Task: estimate the r2SCAN result for an H atom (of a hydroxyl; nearest O at 0.973 and 2.64 Å; its O has In at 2.20 Å (which has 6 O), In at 2.26 Å (3 O), In at 2.44 Å (6 O)) at interstitial H (charge -1; as a hydroxyl; nearest metals In at 2.6 Å, In at 2.7 Å, In at 2.8 Å, In at 3.5 Å and In at 3.6 Å) in In₂O₃ (amorphous) (remark: such values missed their lab check, which had only other elements; a learned potential made the glass; the structure isn't a minimum in HSE06; it may ionize in a larger cell; metals trap two of the electrons, and in HSE06 such forms are almost never as stable as charge +1; includes a lasting rearrangement of the glass).
Answer: ²H quadrupole coupling constant C_Q 0.284 MHz and EFG asymmetry parameter η 0.03

Task: estimate the optB88-vdW//rev-vdW-DF2 result for AlH(CH₃)₂(ads) → AlH(CH₃)(ads) + CH₃(ads) on θ-CuAl₂(001) (Al-terminated, I precoverage 6.8 nm⁻²) (cell cross-section 1.46 nm^2) (remark: the same calculation in rev-vdW-DF2 missed its lab check on clean surfaces' barriers; the surface itself rearranges).
Answer: reverse activation barrier from the separately adsorbed products 1.05 eV and apparent activation energy relative to the gas-phase reactant -0.19 eV

Q: What does HSE06 give for platinum on the hafnium site in ordered Hf₀.₅Zr₀.₅O₂ in Pc, No. 7 (polar orthorhombic phase, Hf and Zr in alternate (001) planes, charge -1, spin 1/2, about C1 symmetry, nucleus: O with 2 Zr at 1.99 to 2.09 Å and 1 Pt at 2.20 Å, 2.2 Å from the atom with the most spin)?
A: The principal component of A(¹⁷O) with the smallest absolute value is -63.4 MHz, the ¹⁷O HFC principal value Aii (second largest in magnitude) is -64.2 MHz, the largest-magnitude principal value of the ¹⁷O hyperfine tensor is -161 MHz and the core-polarization contribution to the ¹⁷O isotropic hyperfine coupling constant is 27.0 MHz.

Task: estimate the DD-PBE0 result for substitutional Al replacing Hf at the monoclinic HfO₂ (011) twin boundary (q = -1, boundary area per solute 1.13 nm²) (remark: not checked against measurements; no finite-size charge correction; the two grains differ in potential).
Answer: ΔE_seg for the lowest-energy segregation site, bulk HfO₂ substitutional reference (negative = attractive) -1.48 eV

Q: What does rev-vdW-DF2 give for the reaction IrCp(CO)2* → Ir(cyclo[CCHCHCHCH])(CO)2* + H* on Ir(100) (remark: this method missed its lab check; it probably has a faster way to split)?
A: The apparent activation energy relative to the gas-phase reactant is -4.01 eV.

Q: What does HSE06 give for cobalt on the lanthanum site in A-lanthanum oxide (μ_tot(q = -1) = 3 μB, μ_tot(q = -2) = 2 μB, q = -2 in a metastable atomic configuration) (remark: it has rearranged away from the named sites; such energies were too low in their lab check)?
A: The vertical photoionization energy for electron emission from charge state -2 is 2.70 eV.

Task: estimate the r²SCAN+rVV10 result for the removal of one surface atom as GeBr4(g) on HBr-covered rutile GeO₂(110) (8.4 HBr/nm², initially bare) (1.07 nm^2 surface supercell) (remark: not checked against measurements; a rebuilt layer, which a real surface needn't reach; an upper bound; sensitive to the slab's thickness).
Answer: lowest-energy removal cost among the sites examined, any ligands taken off the surface 1.37 eV

Q: What does HSE06 give for calcium on the gallium site in GaAs (gallium arsenide) (lowest-energy configuration for each charge state)?
A: The trace of the relaxation volume tensor for q = -1, EF at the VBM is 21.5 Å3, the relaxation volume ΔV_rel of the -1 charge state, Fermi energy at the conduction band edge is 2.7 Å3, the slope of defect formation energy vs. (001) biaxial tensile strain, charge state -1, Fermi level at VBM is -111 meV/% and the dE_f/dε (uniaxial stress ∥ [110], tensile ε > 0, q = -1, EF = E_VBM) is -54 meV/%.